r2SCAN-D4/SMD//B3LYP-D4 with no outer waters predicts that the exchange equilibrium [Ge(OH)6]^2- + C2H4O2 <=> [Ge(C2H3O2)(OH)5]^2- + H2O in aqueous medium (ligand, in any protonation state: acetate) (remark: not checked against measurements, and ωB97M-V/SMD's mean absolute error on binding constants is 8.1 log units) has a log K_eq at 25 °C of 7.1.
rev-vdW-DF2 predicts that Cu substituting for Pd in freestanding pentagonal-structured monolayer PdSe2 (remark: such values missed their lab check) has a (+/0) CTL above the VBM of 0.12 eV, a (+/0) CTL below the CBM of 1.27 eV, an ε(+1/0) − E_vac of -5.48 eV, a (0/-) CTL above the VBM of 1.47 eV, a (0/-) CTL below the CBM of -0.08 eV and an ε(0/-1) − E_vac of -4.13 eV.
a collision-limit estimate on PBE0-D3(BJ) with Lindemann falloff predicts that the gas-phase reaction WOF → WF + O (remark: not checked against measurements) has a common logarithm of an upper bound to k in s⁻¹ at 300 °C, N2 bath gas at 100 Pa of -55.5.
ωB97X-D3(BJ) gives gaseous CN⁻ (singlet, anion of: cyano radical) an interatomic distance d(C-N) of 1.171 Å.
PBEsol on r2SCAN+rVV10 geometries predicts that CaZrO3 with the perovskite structure ((001) film at -1% biaxial strain, space group P21/m, pseudocubic axes a ≤ b) (remark: this method missed its lab check) has an optical relative permittivity parallel to a of 4.71, a relative permittivity at optical frequencies for E ∥ b of 4.62 and a high-frequency relative permittivity parallel to the c axis of 4.72.
CCSD(T)//PBE0-D3(BJ) gives the gas-phase reaction Cu(MeCp)2 → Cu(MeCp) + MeCp (remark: not checked against measurements; a large T1 diagnostic) a DH_298 (bond dissociation enthalpy) of 211.2 kJ mol⁻¹.
r2SCAN + T-matrix and Boltzmann transport gives Zr on Ga's site in β-Ga2O3 (C2/m) (octahedral Ga site, charge +1, no free-carrier scattering, 1e20 defects/cm³, axes b < c < a) (remark: this method missed its lab check on dopants that give free carriers; the defect's scattering is probably a little low) a lattice thermal conductivity along the a axis at 300 K of 12.5 W m-1 K-1, a lattice contribution to the thermal conductivity along [010] at 300 K of 20.0 W m-1 K-1 and a lattice contribution to the thermal conductivity normal to both the a and b axes at 300 K of 15.8 W m-1 K-1.
PBE0-D3(BJ) predicts that the gas-phase reaction Ni(dmap)2 + H2 → NiH(dmap) + Hdmap (dmap: 1-dimethylamino-2-propoxo) (remark: not checked against measurements; a ground state's spin is unsure) has a reaction enthalpy ΔH_r at T = 298 K of 139.0 kJ mol⁻¹ and an entropy of reaction at 298 K and 1 bar of 123 J/(mol K).
harmonic transition-state theory on rev-vdW-DF2 predicts that RuH(PF2)(PF3)2* dissociation into RuH(PF3)2* and PF2* on Ru(0001) (remark: this method missed its lab check on barriers; the saddle has no imaginary mode on a rigid slab; an earlier saddle may be higher) has a log₁₀ of the forward rate constant k_f (s⁻¹) at 200 °C of 5.5, a log₁₀ of the forward rate constant k_f (s⁻¹) at 300 °C of 6.9 and a log₁₀ of the forward rate constant k_f (s⁻¹) at 400 °C of 7.8.
r²SCAN predicts that polar o-HfO2 with 18.8% of the cations replaced by Fe and 4.69% of the O sites left vacant as compensation (stress-free, one quasi-random Hf26Fe6O61 cell, single domain, axis 1 the long one and 3 along the polarization as counted from fluorite) (remark: not checked against measurements) has a C44 of 66 GPa, a C55 of 49 GPa and a C66 of 92 GPa.
GGA-PBEsol predicts that interstitial As at the Σ19 (331)[1-10] symmetric tilt grain boundary in diamond-cubic Si (charge 0, one solute atom per 0.97 nm²) (remark: not checked against measurements) has an E_seg at the most stable segregation site, relative to an interstitial site in bulk Si (negative if bound) of -1.59 eV.
r2SCAN+rVV10 predicts that single Zn atom on unsupported graphene with a six-carbon hole (one ring) functionalized with F, one per rim atom on all 6 rim atoms (where it lands) has a Bader partial charge of zinc of 0.03 e, a Hirshfeld atomic spin moment, Zn of 0.00 μ_B, a N↑ − N↓ of 0 μ_B and a minimum Zn–F separation of 3.35 Å.
r2SCAN-D4/SMD//B3LYP-D4 gives the aqueous cleavage of the Si-C bond of Si(OH)3-C≡CH (a cluster model of a low-k film, as made or after a plasma) by acid hydrolysis with H3O⁺ (3 further explicit waters, etchant at 1 mol/L, associative path) (remark: this method missed its lab check; probably too high, as the hydronium must stay beside the bond) a Gibbs free energy of association of the separated reactants into the reactant complex at 25 °C of 25.4 kJ mol⁻¹, a Gibbs free energy of the first transition state (Si-O bond formation) relative to the separated reactants at 25 °C of 78.9 kJ mol⁻¹, a Gibbs energy of the addition intermediate at 25 °C measured from the isolated reactants of 72.7 kJ mol⁻¹, a second transition-state free energy at 25 °C for silicon–carbon bond cleavage with 3 hydrogen transfers, referenced to infinitely separated reactants of 127.8 kJ mol⁻¹ and a product-complex free energy at 25 °C, referenced to the free reactants of -27.2 kJ mol⁻¹.
BEEF-vdW on rescaled rev-vdW-DF2 geometries gives P in place of one N atom 2.1 Å below the TiN(100) surface (remark: the same calculation in rev-vdW-DF2 missed its lab check on pure metals) a substitution energy (P taken from gaseous PH3 minus 3/2 H2, N returned to gaseous NH3 minus 3/2 H2) of 3.11 eV and a segregation energy relative to the equivalent site 4.3 Å below the surface (negative if this site is favored) of -0.04 eV.
r²SCAN predicts that one N atom replacing one O atom in a-InGaZnO4 at a reduced density of 5.53 g/cm³ (at an O site originally bonded to Zn at 1.98 Å, In at 2.15 Å, In at 2.40 Å, In at 2.40 Å) (remark: a learned potential made the glass; not checked against measurements, and a related check on crystals missed; a single hole may be bound too weakly; one site in one model) has an effective electron correlation energy (U) of -0.26 eV.
HSE06 on r2SCAN geometries predicts that an O atom (bonded to 2 In and 2 Zn; 2.95 Å from the defect) at an O vacancy (charge +2; the missing O was bonded to 1 In and 3 Zn; nearest metals Zn at 2.0 Å, Zn at 2.3 Å, In at 2.4 Å, Zn at 2.6 Å and Zn at 3.3 Å) in a-In–Ga–Zn–O with cation ratio In:Ga:Zn = 1:1:4 (remark: such values missed their lab check; a learned potential made the glass; the sign means little, as η is near 1) has an oxygen-17 quadrupolar coupling C_Q of 3.83 MHz.
LDA on r2SCAN+rVV10 geometries gives a free-standing HfO2 slab (parent phase: monoclinic P21/c, orientation: (100), cation layers: 6) (with 1 × (O replaced by 2 F) on each face per 27 Å² cell) (remark: not checked against measurements) a specific surface energy (mean of both faces, relative to the crystal and free HF and H2O at 0 K) of 0.5 J/m^2, an energy measured from bulk monoclinic (P21/c) and reservoirs of free HF and H2O at 0 K of 152.7 meV per cation, an E(products) − E(reactants) per O replaced by 2 F when the clean slab reacts with HF and liberates H2O of -2.539 eV and a magnitude of the vacuum potential step across the slab of 0.00 eV.
scalar-relativistic Hartree-Fock gives the neon–bromine neutral-atom pair in isolation (lowest electronic state found, head-on collision, by centre-of-mass energy) (remark: not checked against measurements) an apsis of the collision at 1 eV of 2.151 Å, an apsis of the collision at 3 eV of 1.833 Å, an apsis of the collision at 10 eV of 1.473 Å, an apsis of the collision at 30 eV of 1.153 Å, an apsis of the collision at 100 eV of 0.880 Å and an apsis of the collision at 300 eV of 0.668 Å.
r²SCAN gives the P_i defect in AlIr (Pm-3m) (under 1 bar of P2, if no compound forms) (remark: not checked against measurements; the real crystal is probably full of vacancies, unlike this ideal one; the small cell strains the interstitial, raising its energy) a base-10 logarithm of the solid solubility of phosphorus at 100 °C in atoms per matrix atom of -86.1, a base-10 logarithm of the solid solubility of phosphorus at 400 °C in atoms per matrix atom of -49.7 and a base-10 logarithm of the solid solubility of phosphorus at 800 °C in atoms per matrix atom of -32.7.
HSE06-D3(BJ)//r2SCAN+rVV10 predicts that the reaction O-[C4H12NSi]* + MoCl5 → O-MoCl4* + [C4H12NSi]Cl at a full inhibitor layer of bis(dimethylamino)dimethylsilane (bound by SiMe2(NMe2)2 + H* → SiC4H12N* + C2H7N; 0.7 per nm²) on methylated amorphous SiO2 with 2.8 Si-CH3/nm² and 1.4 OH/nm² (model of SiOCH) (1.45 nm² cell) (remark: not checked against measurements; one patch of a glass that a learned potential made; the slab may have a lower form) has an apparent barrier (transition state vs. separated reactants) of 2.04 eV, a reaction energy before product desorption, relative to the separated reactants of -0.80 eV and a reaction energy including product desorption, relative to the separated reactants of -0.05 eV.
optB88-vdW//rev-vdW-DF2 gives SiH3N(CH3)2 adsorbed on the (110) facet of tetragonal-phase MoSi2 terminated by molybdenum and silicon (remark: the same calculation in rev-vdW-DF2 missed its lab check on binding energies; some starts fell apart, so it may be short-lived) a free energy of adsorption with harmonic vibrational contributions at 200 °C and 10 Pa of -0.34 eV, a free energy of adsorption with harmonic vibrational contributions at 300 °C and 10 Pa of -0.05 eV and a free energy of adsorption with harmonic vibrational contributions at 400 °C and 10 Pa of 0.23 eV.
r2SCAN-D4//PBE0-D3(BJ) gives the gas-phase reaction Al(CH3)Cl2 → AlCl2 + CH3 (remark: not checked against measurements) a reaction enthalpy Δ_rH at T = 298 K of 323.3 kJ mol⁻¹.
a mean-field microkinetic model on rev-vdW-DF2 (worse than guessing on published processes) predicts that thermal ALD of PtSi on Si-terminated PtSi(011) (axes b < a < c) from Pt(PF3)4, then SiHCl3, then H2 (doses: 10 Pa for 2 s then 100 Pa for 10 s then 100 Pa for 10 s, with 5 s purges) (remark: this model missed its lab check; growth from the precursor alone may be false; saturation is unsure, as dense layers rebuild the surface; no growth of PtSi, with solid Pt5P2 favoured; that may be false, as this functional puts deposition too far uphill; not yet steady) has a net areal density of Pt atoms added per cycle at 200 °C of 0.00 atoms/nm² and a net areal density of Si atoms added per cycle at 200 °C of 0.00 atoms/nm².
HSE06 ΔSCF on r2SCAN geometries predicts that an O atom (of a hydroxyl; neighbours Zn at 1.98 Å (which has 3 O), Zn at 2.06 Å (5 O), In at 2.27 Å (7 O); H at 0.972 Å; 0.97 Å from the defect) at interstitial H (charge -1; as a hydroxyl; nearest metals Zn at 2.4 Å, Zn at 2.5 Å, Zn at 2.5 Å, Zn at 2.5 Å and Zn at 2.6 Å) in amorphous In-Zn oxide (In:Zn = 1:5) (remark: a learned potential made the glass; it may ionize in a larger cell; metals trap two of the electrons, and in HSE06 such forms are almost never as stable as charge +1; without the cell's charged background, about 0.2 eV higher per unit of positive charge) has an O 1s BE shift vs. mean O BE of the defect-free film of 1.28 eV.